Simulation summary

| formula | functional | remark | result |
|---|---|---|---|
| cubic CoAl(100)/cubic NbC(100) interface | r²SCAN+rVV10 | - | work of separation 4.36 J/m²; shortest distance across 1.91 Å; contact potential 0.555 eV |
| cubic YPd3(110)/trigonal CaMg2Bi2(0001) interface | r²SCAN+rVV10 | this method failed a lab check: work of separation | work of separation 2.31 J/m² |
| trigonal ThCu2P2(0001)/hexagonal CdS(10-10) interface | r²SCAN+rVV10 | - | work of separation 0.957 J/m²; shortest distance across 2.29 Å; interface dipole -0.800 eV |
| cubic RbI(110)/cubic InP(110) interface | r²SCAN+rVV10 | - | work of separation 0.322 J/m²; shortest distance across 2.98 Å; interface dipole -1.66 eV |
| cubic RuAl(100)/β′-NbRu(101) interface | r²SCAN+rVV10 | - | work of separation 5.69 J/m²; shortest distance across 2.45 Å; contact potential -0.239 eV |
| trigonal ZrSe2(0001)/benitoite-type BaTiSi3O9(0001) interface | r²SCAN+rVV10 | - | work of separation 0.518 J/m²; shortest distance across 2.00 Å; interface dipole 0.531 eV |
| Fm-3m Rh2P(111) on P63/mmc Sc2O2S(0001) | r²SCAN+rVV10 | this method failed a lab check: work of separation | work of separation 0.912 J/m² |
| Fm-3m LaS(100) on Fm-3m Co2MnSi(110) | r²SCAN+rVV10 | - | work of separation 1.96 J/m²; shortest distance across 2.66 Å; contact potential -2.75 eV |
| zircon-type NbBO4(110)/cubic SrTiO3(100) interface | r²SCAN+rVV10 | - | work of separation 1.21 J/m²; shortest distance across 1.92 Å; interface dipole 1.79 eV |
| hexagonal Mg(0001)/rhombohedral Zr3O(0001) interface | r²SCAN+rVV10 | - | work of separation 2.43 J/m²; shortest distance across 2.94 Å; contact potential -0.546 eV |
| orthorhombic Ca2Si(001)/rock-salt KF(100) interface | r²SCAN+rVV10 | - | work of separation 0.415 J/m²; shortest distance across 2.32 Å; interface dipole 2.76 eV |
| tetragonal Sn(110)/CsCl-type NdHg(110) interface | r²SCAN+rVV10 | - | work of separation 1.84 J/m²; shortest distance across 2.92 Å; contact potential 1.10 eV |
| trigonal ZrTe2(0001)/fcc Cu(111) interface | r²SCAN+rVV10 | - | work of separation 1.15 J/m²; shortest distance across 2.53 Å; contact potential 0.00472 eV |
| Pmn21 AgCu2PS4(110) on R-3m RbTbS2(10-11) | r²SCAN+rVV10 | - | work of separation 0.382 J/m²; shortest distance across 2.28 Å; interface dipole 1.21 eV |
| monoclinic HfSe3(10-1)/tetragonal CuGaS2(110) interface, coincidence cell 2 | r²SCAN+rVV10 | - | work of separation 0.510 J/m²; shortest distance across 2.44 Å; interface dipole 0.191 eV |
| Fd-3m MgCu2(100) on P63/mmc Ti(0001), fit 2 | r²SCAN+rVV10 | - | work of separation 3.45 J/m²; shortest distance across 2.50 Å; contact potential -0.471 eV |
| CsCl-type LiTl(100)/fcc Cu(100) interface | r²SCAN+rVV10 | - | work of separation 1.99 J/m²; shortest distance across 2.62 Å; contact potential -0.564 eV |
| hcp Os(10-11)/cubic MgAl2O4(111) interface | r²SCAN+rVV10 | this method failed a lab check: work of separation | work of separation 2.58 J/m² |
| tetragonal Rb2HgO2(001)/cubic BaSnO3(100) interface | r²SCAN+rVV10 | - | work of separation 1.82 J/m²; shortest distance across 2.17 Å; interface dipole -4.01 eV |
| fcc Al(111)/C15 NdMg2(111) interface | r²SCAN+rVV10 | - | work of separation 2.05 J/m²; shortest distance across 2.80 Å; contact potential 0.831 eV |
| α-CdP2(100)/cubic Si(110) interface, coincidence cell 2 | r²SCAN+rVV10 | - | work of separation 1.25 J/m²; shortest distance across 2.33 Å; interface dipole -1.05 eV |
| Pbam Ca2SnO4(010) on C2/c Ta2O5(100) | r²SCAN+rVV10 | - | work of separation 1.59 J/m²; shortest distance across 1.97 Å; interface dipole -3.17 eV |
| hexagonal MoC(10-11)/α-Li3N(10-10) interface, coincidence cell 2 | r²SCAN+rVV10 | this method failed a lab check: work of separation | work of separation 1.63 J/m² |
| rhombohedral MoS2(0001)/rhombohedral SrNiF6(11-20) interface | r²SCAN+rVV10 | - | work of separation 0.351 J/m²; shortest distance across 2.83 Å; interface dipole -1.93 eV |
| P63/mmc Mg(0001) on P6/mmm TaB2(10-11) | r²SCAN+rVV10 | - | work of separation 1.92 J/m²; shortest distance across 2.31 Å; contact potential -0.588 eV |
| tetragonal HfH2(101)/fcc Au(100) interface | r²SCAN+rVV10 | - | work of separation 2.85 J/m²; shortest distance across 2.40 Å; contact potential -1.36 eV |
| Fm-3m Co2FeAl(110) on P63/mmc Co(10-11) | r²SCAN+rVV10 | - | work of separation 5.52 J/m²; shortest distance across 2.40 Å; contact potential 0.0933 eV |
| scheelite-type CaZnF4(001)/orthorhombic Ta3N5(110) interface | r²SCAN+rVV10 | - | work of separation 1.12 J/m²; shortest distance across 1.91 Å; interface dipole -0.525 eV |
| Pmmn CuTe(001) on F-43m AlAs(110) | r²SCAN+rVV10 | this method failed a lab check: work of separation | work of separation 0.244 J/m² |
| cubic TiN(100)/hexagonal SrAs(10-10) interface | r²SCAN+rVV10 | this method failed a lab check: work of separation | work of separation 0.917 J/m² |
| tetragonal ZnGeP2(110)/cubic GaSb(110) interface | r²SCAN+rVV10 | - | work of separation 0.903 J/m²; shortest distance across 2.42 Å; interface dipole 0.476 eV |
| Pd(001) on Sr-ended SrSnO3(010) (orthorhombic perovskite structure) | r²SCAN+rVV10 | this method failed a lab check: a work of adhesion's change between two substrates | work of separation 1.14 J/m²; work of adhesion (at most twice the metal's surface energy) 1.14 J/m²; contact angle 117 degrees |